1. Ti<sub>16</sub>Si<sub>31</sub>As (space group C2): r2SCAN meta-GGA crystal density 4.23 g/cm³, decomposition energy ΔE<sub>d</sub> (compound minus competing phases) 31 meV/atom, E<sub>coh</sub> 5.16 eV per atom, total density of states (TDOS) at E<sub>F</sub> 0.33 per eV per atom
2. HfNb<sub>3</sub>C (space group Pnma): r2SCAN meta-GGA bulk elastic modulus 181 GPa
3. CeHf<sub>7</sub>O<sub>16</sub> (space group P1): G0W0 from r2SCAN, before the exciton calculated fundamental gap from G0W0 without electron–hole interaction 4.93 eV
4. MgCoNi (space group Amm2), (001) slab, slab: large: learned potential, on a structure that it relaxed and DFT didn't MLIP adsorption energy of O (MLIP-relaxed structure, no DFT relaxation) -1.15 eV, OH adsorption energy from a machine learning potential (structure relaxed with that potential, not DFT) -1.72 eV, E<sub>ads</sub>(O) − E<sub>ads</sub>(OH) (ML potential energies and geometry, not DFT-relaxed) 0.57 eV
5. Dy<sub>2</sub>O<sub>2</sub>(CO<sub>3</sub>) (space group Cmcm): r2SCAN meta-GGA shear modulus G 60 GPa, E 158 GPa
6. YNi<sub>2</sub>Si (space group Pnma): DFT (PBEsol) formation enthalpy -0.77 eV per atom
7. BeSO4 (space group I-4): r2SCAN meta-GGA high-frequency dielectric constant ε<sub>∞</sub> (r2SCAN) 2.39
8. Pb<sub>2</sub>SnO<sub>4</sub> (space group Pbam): r2SCAN meta-GGA formation enthalpy -1.53 eV per atom
9. MgCdZn<sub>2</sub>S<sub>4</sub> (space group I-42m): r2SCAN+rVV10 crystal density 3.83 g/cm³, decomposition energy ΔE<sub>d</sub> (compound minus competing phases) 32 meV/atom, E<sub>coh</sub> 3.43 eV per atom
10. SrIrIn2 (space group Cmcm): r2SCAN+rVV10 crystal density 8.89 g/cm³, decomposition energy ΔE<sub>d</sub> (compound minus competing phases) -30 meV/atom, E<sub>coh</sub> 4.22 eV per atom, total density of states (TDOS) at E<sub>F</sub> 0.48 per eV per atom
11. AgIn2AsSe2 (space group Cc): DD-r2SCANH with spin-orbit coupling calculated electronic band gap 0.59 eV
12. HfAg (space group P4/nmm): r2SCAN meta-GGA cell volume per atom 19.2 Å³/atom
13. BiSc<sub>7</sub>In<sub>8</sub>Se<sub>16</sub> (space group C2/m), (11-1) slab: r2SCAN meta-GGA surface energy γ 0.32 J/m²
14. C<sub>6</sub>O<sub>3</sub>N<sub>6</sub> (space group P6<sub>3</sub>/m): HSE06 hybrid DFT calculated smallest direct band-gap energy E<sub>g</sub>,dir 5.16 eV
15. Ba<sub>4</sub>In<sub>2</sub>Te<sub>2</sub>S<sub>5</sub> (space group P4/mbm): r2SCAN+rVV10 cell volume per atom 29.8 Å³/atom
16. Cu2ZnSiO4 (space group Pc): HSE06 hybrid DFT calculated electronic band gap 1.77 eV
17. Cu<sub>2</sub>GeSeS<sub>2</sub> (space group Imm2): r2SCAN meta-GGA calculated electronic band gap 0.00 eV
18. Mg<sub>2</sub>NiGe<sub>2</sub> (space group C2/m): r2SCAN meta-GGA crystal density 5.00 g/cm³, decomposition energy ΔE<sub>d</sub> (compound minus competing phases) 37 meV/atom, E<sub>coh</sub> 3.45 eV per atom, total density of states (TDOS) at E<sub>F</sub> 0.31 per eV per atom
19. Ti<sub>2</sub>CN (space group R-3m): r2SCAN+rVV10 cell volume per atom 9.7 Å³/atom
20. intermetallic Ca2PrPd3 (space group Cmmm): r2SCAN+rVV10 cell volume per atom 22.1 Å³/atom
21. BaSe2S (space group P-421m): r2SCAN+rVV10 bulk elastic modulus 37 GPa
22. ScHfAlSi<sub>2</sub> (space group Imm2), (031) slab: r2SCAN meta-GGA surface energy γ 1.64 J/m²
23. Ba3NF3 (space group P21/m): r2SCAN meta-GGA cell volume per atom 22.8 Å³/atom
24. NiCuSb<sub>2</sub> (space group P-3m1), (11-20) slab, no spin: r2SCAN meta-GGA surface energy γ 0.85 J/m²
25. AlN: r2SCAN+rVV10 calculated electronic band gap 4.87 eV [measured: band gap = 6.2 eV (wurtzite, 298 K)]
26. ZrNbCo<sub>4</sub> (space group F-43m), (311) slab: r2SCAN meta-GGA surface energy γ 2.45 J/m²
27. RbCrF<sub>6</sub> (space group R-3): r2SCAN+U formation enthalpy -2.62 eV per atom
28. CdI2-type GeTe<sub>2</sub>: the RPA on formation and cohesion (on r2SCAN's orbitals) random-phase-approximation (RPA) formation energy 0.11 eV per atom, E<sub>coh</sub> (RPA) 2.66 eV per atom
29. HgGa<sub>4</sub>As<sub>4</sub>S (space group R3m), (11-20) slab: HSE06, as a correction to r2SCAN+rVV10 ionisation energy calculated with HSE06 5.41 eV, EA (HSE06, most stable surface) 4.12 eV
30. PbIn2O5 (space group Cmcm): HSE06 hybrid DFT calculated smallest direct band-gap energy E<sub>g</sub>,dir 1.74 eV
31. Sm<sub>2</sub>Mg<sub>2</sub>Zn<sub>15</sub> (space group R-3m): r2SCAN meta-GGA crystal density 7.15 g/cm³, decomposition energy ΔE<sub>d</sub> (compound minus competing phases) 11 meV/atom, total density of states (TDOS) at E<sub>F</sub> 0.23 per eV per atom
32. YGaI (space group P-3m1): rev-vdW-DF2 magnetic moment 0.00 μB per atom